LAK on r²SCAN geometries gives an O atom (bonded to 1 In, 1 Ga and 1 Zn; 3.70 Å from the defect) at interstitial H (charge +1; as a hydroxyl; nearest metals Ga at 2.2 Å, Zn at 2.3 Å, Zn at 2.4 Å, In at 3.1 Å and Ga at 3.1 Å) in a-InGaZnO4 at a low density of 4.75 g/cm³ (remark: such values missed their lab check; a learned potential made the glass; includes a lasting rearrangement of the glass) a C_Q (e²qQ/h) of ¹⁷O of 5.07 MHz.